DFT (PBEsol) predicts that tetragonal Ga2AlSb3 in I-4m2 has a volume of 28.8 Å³ per atom.